First-principles data

[rev-vdW-DF2] Ti(CH2)Cl3* on TiSi2(131) (C54 phase, Si/Ti termination, cell with a < b < c) (remark: some starts fell apart, so it may be short-lived): minimum adsorbate–surface Ti–Si distance = 2.47 Å, nearest-neighbor distance from adsorbate Ti to surface Ti = 2.97 Å, minimum adsorbate–surface C–Si distance = 1.84 Å, minimum adsorbate–surface C–Ti distance = 2.44 Å, minimum adsorbate–surface Cl–Ti distance = 2.38 Å, Ti–C bond distance in the adsorbate = 2.37 Å
[rev-vdW-DF2] Ti(CH3NCH2)(N(CH3)2)Cl2 adsorbed on the mixed Si/Ti-terminated Ti5Si3(0001) surface (remark: the program warned about an electronic state; some starts fell apart, so it may be short-lived): minimum adsorbate–surface Ti–Si distance = 2.72 Å, nearest-neighbor distance from adsorbate Ti to surface Ti = 3.10 Å, minimum adsorbate–surface C–Ti distance = 2.27 Å, minimum adsorbate–surface N–Ti distance = 2.04 Å, minimum adsorbate–surface Cl–Ti distance = 2.40 Å, longest titanium-nitrogen bond length in the adsorbate = 2.19 Å